Calculated properties

Q: What does DFT (r2SCAN) give for InGaZnO4 (R3m) with [Ta_In] = 7.7×10²⁰ cm⁻³ (6.25% of all In sites) (crystal with Ga and Zn in separate layers, periodic array of neutral dopants, at the undoped r2SCAN lattice, site symmetry 3m) (remark: not checked against measurements)?
A: The average distance from Ta to its nearest neighbors is 2.020 angstrom, the minimum nearest-neighbour distance of Ta is 1.988 angstrom, the longest bond distance from Ta to its first coordination shell is 2.051 angstrom, the shift of Ta away from its nominal lattice site is 0.08 angstrom and the average first-nearest-neighbor (1NN) distance at the host site prior to substitution is 2.188 angstrom.

Q: What does DFT (r2SCAN) give for SnO2:Ta (P42/mnm, 4.17% of the Sn sublattice, [Ta] = 1.1×10²¹ cm⁻³) (periodic array of neutral dopants, at the undoped r2SCAN lattice, site symmetry mmm) (remark: not checked against measurements)?
A: The average distance from Ta to its nearest neighbors is 1.997 angstrom, the minimum nearest-neighbour distance of Ta is 1.993 angstrom, the longest bond distance from Ta to its first coordination shell is 2.004 angstrom, the shift of Ta away from its nominal lattice site is 0.00 angstrom and the average first-nearest-neighbor (1NN) distance at the host site prior to substitution is 2.064 angstrom.